At the PBEsol level, intermetallic Sc8In [I4/mmm, No. 139] shows a stiffness matrix element C33 of 81.34 GPa, a stiffness matrix element C44 of 41.10 GPa, a Poisson's ratio (Voigt–Reuss–Hill average) of 0.296, an aggregate compressional wave velocity V_P of 5.070 km/s, a transverse elastic wave velocity in the polycrystal of 2.727 km/s and a Θ_D (elastic) of 317.9 K.
According to PBEsol, intermetallic YAu2Zn3 [P6/mmm, No. 191] has a stiffness matrix element C33 of 216.3 GPa, a stiffness matrix element C44 of 43.67 GPa, a Drude plasma energy ħω_p averaged over directions of 4.663 eV, a bare in-plane plasma frequency ω_p,ab of 3.994 eV, a c-axis Drude plasma frequency of 5.774 eV and a bulk resistivity × MFP, directional mean of 16.05 10⁻¹⁶ Ω m².
According to BEEF-vdW, Tl2ZnSiTe4 [I-42m] has a stiffness matrix element C33 of 54.72 GPa, a stiffness matrix element C44 of 10.73 GPa, a Poisson's ratio (Voigt–Reuss–Hill average) of 0.281, an aggregate compressional wave velocity V_P of 2.370 km/s, a transverse elastic wave velocity in the polycrystal of 1.307 km/s and a Θ_D (elastic) of 135.1 K.
According to LDA, beryllium silver tin sulfide (BeAg2SnS4) [I-42m, No. 121] has a stiffness matrix element C33 of 114.7 GPa, a stiffness matrix element C44 of 30.77 GPa, a Poisson's ratio (Voigt–Reuss–Hill average) of 0.362, an aggregate compressional wave velocity V_P of 4.708 km/s, a transverse elastic wave velocity in the polycrystal of 2.190 km/s and a Θ_D (elastic) of 271.1 K.
At the r²SCAN level, magnesium lanthanum cobalt phosphide (MgLaCo2P2) [P-3m1, No. 164] shows a stiffness matrix element C33 of 224.0 GPa, a stiffness matrix element C44 of 77.95 GPa, a Poisson's ratio (Voigt–Reuss–Hill average) of 0.255, an aggregate compressional wave velocity V_P of 6.059 km/s, a transverse elastic wave velocity in the polycrystal of 3.477 km/s and a Θ_D (elastic) of 459.8 K.
According to rVV10, As2SSe2 [R-3m, No. 166] has a stiffness matrix element C33 of 46.59 GPa, a stiffness matrix element C44 of 19.37 GPa, a Poisson's ratio (Voigt–Reuss–Hill average) of 0.246, an aggregate compressional wave velocity V_P of 4.004 km/s, a transverse elastic wave velocity in the polycrystal of 2.324 km/s and a Θ_D (elastic) of 269.4 K.
At the rVV10 level, zirconium tin platinum sulfide (Zr2Sn2PtS10) [P-3m1, No. 164] shows a stiffness matrix element C33 of 38.05 GPa, a stiffness matrix element C44 of 11.09 GPa and a Poisson's ratio (Voigt–Reuss–Hill average) of 0.247.
At the HSE06 level, C4Nb2SiTi [P3m1, No. 156] shows a stiffness matrix element C33 of 350.6 GPa, a stiffness matrix element C44 of 55.43 GPa, a Poisson's ratio (Voigt–Reuss–Hill average) of 0.328, an aggregate compressional wave velocity V_P of 7.799 km/s, a transverse elastic wave velocity in the polycrystal of 3.950 km/s and a Θ_D (elastic) of 563.4 K.
According to PBEsol, intermetallic Ru5Ni [P4/mmm, No. 123] has a stiffness matrix element C33 of 438.0 GPa, a stiffness matrix element C44 of 230.9 GPa, a Poisson's ratio (Voigt–Reuss–Hill average) of 0.265, an aggregate compressional wave velocity V_P of 6.753 km/s, a transverse elastic wave velocity in the polycrystal of 3.821 km/s and a Θ_D (elastic) of 539.0 K.
According to PBEsol, niobium tungsten germanide (NbWGe) [P-62m, No. 189] has a stiffness matrix element C33 of 312.0 GPa, a stiffness matrix element C44 of 132.8 GPa, a Poisson's ratio (Voigt–Reuss–Hill average) of 0.306, an aggregate compressional wave velocity V_P of 5.519 km/s, a transverse elastic wave velocity in the polycrystal of 2.918 km/s and a Θ_D (elastic) of 387.1 K.
According to PBEsol, hafnium molybdenum gallium carbide (HfMo3Ga2C2) [P3m1, No. 156] has a stiffness matrix element C33 of 293.0 GPa, a stiffness matrix element C44 of 142.3 GPa, a Poisson's ratio (Voigt–Reuss–Hill average) of 0.262, an aggregate compressional wave velocity V_P of 5.981 km/s, a transverse elastic wave velocity in the polycrystal of 3.395 km/s and a Θ_D (elastic) of 470.4 K.
According to PBEsol, intermetallic MgLaSn [I4/mmm, No. 139] has a stiffness matrix element C33 of 112.2 GPa, a stiffness matrix element C44 of 24.65 GPa, a Poisson's ratio (Voigt–Reuss–Hill average) of 0.244, an aggregate compressional wave velocity V_P of 4.226 km/s, a transverse elastic wave velocity in the polycrystal of 2.460 km/s and a Θ_D (elastic) of 267.9 K.